DFT results

Formula; Space group; Case; Theory; Remark; Hole effective mass (harmonic mean over directions) [m_0]
RbO4Br; Pnma; -; SCAN; doubtful; 6.430
Sb2STe2; Pm; two-dimensional structure, 2-layer slab; rVV10; doubtful; 2.161
ordered HgSe0.5S0.5; P2_1/m; -; rev-vdW-DF2; doubtful; 0.756
KCuS; Pnma; -; PBEsol; doubtful; 0.932